Crystal	System	Theory	Remark	Result
amorphous InGaZnO4	O atom (bonded to 3 In and 1 Ga; 2.97 Å from the defect) at an O vacancy holding one H (charge +1; as H on metal; the missing O was bonded to 3 In and 1 Zn; nearest metals Zn at 2.1 Å, In at 2.1 Å, In at 2.6 Å, In at 2.8 Å and Ga at 3.0 Å)	HSE06 on r²SCAN geometries	such values missed their lab check; a learned potential made the glass; the structure isn't a minimum in HSE06	¹⁷O QCC (C_Q) 3.35 MHz
amorphous InGaZnO_x (In/Ga/Zn molar ratio 2/1/1)	O atom (bonded to 2 In and 1 Ga at 1.84 to 2.12 Å), undefected host, quenched structure no. 7	r²SCAN	such values missed their lab check; a learned potential made the glass	¹⁷O QCC (C_Q) 5.30 MHz; quadrupolar asymmetry 0.53
amorphous InGaZnO_x (In/Ga/Zn molar ratio 3/2/1)	O atom (bonded to 2 In and 1 Ga at 1.82 to 2.22 Å), undefected host, quenched structure no. 2	r²SCAN with semicore states	such values missed their lab check; a learned potential made the glass	¹⁷O QCC (C_Q) 4.59 MHz
amorphous InGaZnO_x (In/Ga/Zn molar ratio 3/1/2)	O atom (bonded to 2 Ga and 1 Zn at 1.82 to 2.00 Å), undefected host, quenched structure no. 2	LAK on r²SCAN geometries	such values missed their lab check; a learned potential made the glass	¹⁷O QCC (C_Q) 5.17 MHz
amorphous InGaZnO_x (In/Ga/Zn molar ratio 1/1/4)	O atom (bonded to 1 Ga and 2 Zn; 3.27 Å from the defect) at an O vacancy holding one H (charge -1; as H on metal; the missing O was bonded to 4 Zn; nearest metals Zn at 1.9 Å, Zn at 2.1 Å, Zn at 2.1 Å, Zn at 2.8 Å and Zn at 3.0 Å)	HSE06 on r²SCAN geometries	such values missed their lab check; a learned potential made the glass; it may ionize in a larger cell; metals trap two of the electrons, and in HSE06 such forms are almost never as stable as charge +1	¹⁷O QCC (C_Q) -4.26 MHz
non-crystalline In-Ga oxide of metal composition In:Ga = 3:1	O atom (bonded to 3 In and 1 Ga at 1.89 to 2.45 Å), undefected host, quenched structure no. 4	r²SCAN with semicore states	such values missed their lab check; a learned potential made the glass	¹⁷O QCC (C_Q) 3.72 MHz
amorphous InGaZnO_x (In/Ga/Zn molar ratio 3/1/1)	O atom (bonded to 2 In and 1 Ga; 3.99 Å from the defect) at interstitial H (charge +1; as a hydroxyl; nearest metals In at 2.5 Å, Ga at 2.6 Å, In at 2.7 Å, In at 2.7 Å and In at 2.8 Å)	LAK on r²SCAN geometries	such values missed their lab check; a learned potential made the glass	¹⁷O QCC (C_Q) 2.80 MHz